Compound & System & Theory & Remark & EB(Zr 3d5/2) − EB(substrate Zr 3d5/2) [eV] & Zr 3d5/2 core-level shift excluding final-state screening, relative to the same line of the substrate [eV] & ΔBE_final(Zr 3d5/2) vs. substrate peak [eV] \\
\hline
hydroxylated (-111) surface of monoclinic ZrO2 with 4.5 bridging OH groups per nm² & surface Zr atom (bonded to 6 O, and to Cl of the adsorbate; 1.6 Å below the adsorbate-free surface's top heavy atom) beside intact adsorbed SiMe3Cl, θ = 0.75 nm⁻² & r2SCAN ΔSCF on r2SCAN+rVV10 geometries & its lab check passed, but had no case like this; at best metastable, as a reacted form is lower; less sure for a transition metal in a compound & -0.19 & -0.27 & 0.08 \\